Calculated properties

Crystal & Space group & Case & Functional & Remark & Change in the rigid work of separation per H atom (from the pure crystal's) [eV] & Peak traction (in rigid separation, estimated at r2SCAN's peak opening) [GPa] & Relative change in the peak traction (from the pure crystal's, estimated at r2SCAN's peak opening) [%] \\
\hline
GaAs & F-43m & cleavage through a sheet of interstitial H in the (110) plane, 4.4 H per nm² or 1 per primitive cell of the plane, neutral cell, cut between atomic planes 2.00 Å apart, with Ga and As outermost on both sides & r2SCAN+rVV10 on r2SCAN geometries & not checked against measurements; the guests' form in the crystal is probably only metastable & -2.07 & 11.6 & -32.8 \\